Task: estimate the WC result for La3YPd4O10 (Pm, #6) (remark: doubtful: it includes the strain energy of another functional's geometry).
Answer: La2Pd2O5–Y2Pd2O5 mixing energy (P42/m endmembers as reference) 5.375 meV/atom

Task: estimate the HSE result for LaY3Pd4O10 (Pm, #6) (remark: doubtful: it includes the strain energy of another functional's geometry).
Answer: La2Pd2O5–Y2Pd2O5 mixing energy (P42/m endmembers as reference) 6.682 meV/atom